Calculated properties

Compound & Space group & System & Functional & Result \\
\hline
Cu2BeGeS4 & I-4 & - & r2SCAN & total magnetic moment per atom 0.00 μ_B/atom \\
orthorhombic TiV$_{2}$C$_{3}$ & Immm & - & r2SCAN & atomic volume 9.3 Å^3/atom \\
trigonal MoTe$_{3}$O$_{9}$ & P31c & - & PBEsol & orientation-averaged dn/dp 42.82 10⁻³ per GPa; maximum stress-optic coefficient 10.95 per TPa; highest AO figure of merit for longitudinal acoustic waves 99.27 10⁻¹⁵ s³/kg; maximum Brillouin figure of merit n⁷p²/(ρv) 1873.7 10⁻⁹ m² s/kg \\
cubic Pt$_{6}$AlSn & Fm$\bar{3}$m & gap: HSE06 & Meep, on r2SCAN & best focus (BF) difference between two pitches on the photomask 5.7 nm; photomask dense-line image contrast 98.2 % \\